First-principles data

formula  space group  system  functional  remark  result
Co5Ge3  Cmmm  -  r2SCAN  -  electronic density of states near the Fermi level (within about 0.2 eV) 0.521 states/eV per atom; near-E_F spin polarization 2.54 %; maximum local spin moment 1.078 μB
Ag5Cd2  P-1, #2  in the unit cell of Ag5Zn2  PBEsol  -  electronic density of states near the Fermi level (within about 0.2 eV) 0.265 states/eV per atom
VNi3  P63/mmc, #194  -  LDA  -  electronic density of states near the Fermi level (within about 0.2 eV) 0.845 states/eV per atom; G_Hill 112.5 GPa; Young's modulus E in the Hill approximation 295.4 GPa; C11 454.5 GPa; C12 186.4 GPa; C13 155.8 GPa
LaAuSi  P63mc, #186  -  LDA  -  electronic density of states near the Fermi level (within about 0.2 eV) 0.521 states/eV per atom
Sc2O  P63mc  -  SCAN  -  electronic density of states near the Fermi level (within about 0.2 eV) 0.894 states/eV per atom
Mn2Fe3Co2  Cm, #8  [010], [001] shear strain component = +5.4%  HSE06  -  electronic density of states near the Fermi level (within about 0.2 eV) 0.274 states/eV per atom; near-E_F spin polarization -30.57 %; maximum local spin moment 3.577 μB
CoReO4  Cmmm, #65  -  LDA+U  -  electronic density of states near the Fermi level (within about 0.2 eV) 0.389 states/eV per atom
MgCu2GeTe4  Amm2  -  optPBE-vdW  -  electronic density of states near the Fermi level (within about 0.2 eV) 0.369 states/eV per atom
MoPt4  I4/m, #87  -  PBEsol  -  electronic density of states near the Fermi level (within about 0.2 eV) 0.906 states/eV per atom
RhAgCu5Al  Pmm2, #25  [010], [001] shear strain component = +1.12%  PBEsol  -  electronic density of states near the Fermi level (within about 0.2 eV) 0.406 states/eV per atom; E_strain 0.255 meV per atom; shearing stress 0.573 GPa
BaVH6  R-3, #148  -  PBEsol  -  electronic density of states near the Fermi level (within about 0.2 eV) 0.758 states/eV per atom; near-E_F spin polarization 94.09 %; maximum local spin moment 1.105 μB
Y4PtGa3  Imm2, #44  under 1.5 GPa pressure  mBEEF  -  electronic density of states near the Fermi level (within about 0.2 eV) 0.644 states/eV per atom
Pt3Ni4Sn  C2/m, #12  -  LDA  -  electronic density of states near the Fermi level (within about 0.2 eV) 1.379 states/eV per atom
FeIr4In3  P4/mmm, #123  +1.2% isotropic strain within the (001) plane  HSE06  -  electronic density of states near the Fermi level (within about 0.2 eV) 0.280 states/eV per atom; near-E_F spin polarization -24.46 %; maximum local spin moment 3.761 μB
Pd5AuBi4  Immm, #71  under 4 GPa pressure  PBEsol  -  electronic density of states near the Fermi level (within about 0.2 eV) 0.434 states/eV per atom
HfRh5  Cmmm  -  HSE12s  -  electronic density of states near the Fermi level (within about 0.2 eV) 0.680 states/eV per atom
WFe2Ni  P4/mmm, #123  +1.6% isotropic strain within the (001) plane  LDA  -  electronic density of states near the Fermi level (within about 0.2 eV) 0.904 states/eV per atom; mean Fermi speed 2.697 10⁵ m/s; maximum local spin moment 0.000 μB
InPbSb  P63mc, #186  +3% isotropic strain within the (0001) plane  r²SCAN+rVV10  doubtful  electronic density of states near the Fermi level (within about 0.2 eV) 0.379 states/eV per atom
ZrNb2SiC4  P3m1  -  PBEsol+SOC  -  electronic density of states near the Fermi level (within about 0.2 eV) 0.219 states/eV per atom
LaFeCo  Imma  -  GAM  -  electronic density of states near the Fermi level (within about 0.2 eV) 1.087 states/eV per atom; near-E_F spin polarization -59.79 %; maximum local spin moment 2.663 μB
Zr3Pd2NiAl3  P-62m, #189  ε_[11-20] = +0.5%, uniaxial  PBEsol  -  electronic density of states near the Fermi level (within about 0.2 eV) 0.472 states/eV per atom; E_strain 0.142 meV per atom; longitudinal stress in uniaxial tension (+) or compression (−) 0.717 GPa
Zr2WC2  P4/mbm, #127  -  LDA+SOC  -  electronic density of states near the Fermi level (within about 0.2 eV) 0.243 states/eV per atom
LaAg2Si2  I4/mmm, #139  -  PBEsol+D3  -  electronic density of states near the Fermi level (within about 0.2 eV) 0.264 states/eV per atom
PbHgSe2  Amm2, #38  under 4 GPa pressure  vdW-DF3-opt2  -  electronic density of states near the Fermi level (within about 0.2 eV) 0.325 states/eV per atom; mean Fermi speed 4.574 10⁵ m/s